With PET-OMat-S (machine-learned potential), we obtain for NiPdIn2 (space group C2/m, no. 12) a G_VRH of 42.65 GPa, an aggregate Young's modulus Y (VRH) of 112.3 GPa, an isotropic Poisson ratio (VRH) of 0.317, a longitudinal wave velocity of the polycrystalline aggregate of 4.335 km s⁻¹, a transverse sound velocity v_t of the polycrystalline aggregate of 2.244 km s⁻¹ and a Θ_D (elastic) of 278.6 K.
Calculations on Ti4H5 (space group P-42m, no. 111) with SCAN yield an average DOS within approximately ±0.2 eV of the Fermi level of 0.530 states/eV per atom.
With DFT-LDA, we obtain for InBNSb (space group P3m1, no. 156) (remark: doubtful: it includes the strain energy of another functional's geometry) a formation enthalpy of 0.50 eV atom⁻¹.
Calculations on AlBN2 (space group Pmm2, no. 25) with r2SCAN+rVV10 yield a length of lattice vector a of 2.754 angstrom, a b of 6.252 angstrom, a c lattice constant of 4.990 angstrom, a volumetric mass density of 2.544 g cm⁻³ and a mean NN distance of 1.534 angstrom.